With r2SCAN meta-GGA, we obtain for InMg₁₆Sr₂ (Cm) an average volume per atom of 25.4 Å³ per atom. With HSE06 hybrid DFT, we obtain for Mg2ZnS3 (Cmc21) (temperature: 300) a κ_L along c at 300 K (HSE06, phonon BTE) of 15.88 W m⁻¹ K⁻¹. With r2SCAN+rVV10, we obtain for Be₂CdSe₃ (Cmc2₁) an energy above the lowest-energy combination of other phases of 19 meV atom⁻¹. Calculations on VTa₂Se₆ (C2/m) with r2SCAN+rVV10 yield an average volume per atom of 22.9 Å³ per atom. Calculations on chalcopyrite BeSiAs₂ with ensemble Monte Carlo (on r2SCAN's valleys corrected by HSE06) yield an electron drift velocity reduction from E_peak to 2E_peak of 6 %, a peak drift velocity v_p of electrons of 1.14 10⁷ cm/s, a field strength at which the electron drift velocity rises to 90% of its maximum of 44 kV/cm, an electron mobility parallel to the electric field (Monte Carlo) of 730 cm² V⁻¹ s⁻¹, an ensemble-averaged electron energy at a field strength of 100 kV/cm of 0.168 eV and an average electron transit velocity for the first 50 nm traveled in a 100 kV/cm field of 1.28 10⁷ cm/s. With Slack's formula on r2SCAN's elastic constants, we obtain for Be₅Te₃Se₂ (C2) a κ_lat at 300 K from Slack's equation of 11.5 W m⁻¹ K⁻¹. Calculations on HgMgSc₂ (Fm3̄m) with r2SCAN+rVV10 yield a mass per unit volume of 6.05 g/cc, an energy above the lowest-energy combination of other phases of 59 meV atom⁻¹, an E_coh of 3.03 eV per atom and a D(E_F) of 0.72 per eV per atom. With r2SCAN meta-GGA, we obtain for NbSmB₄(101̄2) surface (P6/mmm) an E_surf of 2.36 J m-2.